Calculated properties

With r²SCAN, we obtain for hexagonal CuYbAs (P6₃/mmc, hexagonal) (non-spin-polarized) a formation energy from the elements of -1.0 eV atom⁻¹.
With r2SCAN+rVV10, we obtain for Bi9O8Cl11 (P-1) (no spin) a D_calc of 6.62 g/cm^3 and an E_coh per atom of 3.58 eV atom⁻¹.